Simulation summary

Crystal, Space group, Functional, Density ρ [g/cc], Average nearest-neighbour interatomic distance [angstrom], Lattice constant a [angstrom], c [angstrom], Average nearest-neighbor distance at the 9-coordinate Mo site [angstrom]
As1 Mo1 Si1, No. 129, DFT (PBEsol), 7.295, 2.548, 3.439, 7.657, 2.629